crystal  space group  method  net magnetic moment μ [μB/atom]
AlMn2W  Fm-3m  r²SCAN  1.29
BNNbTa  Cmcm  GGA-PBE  0.00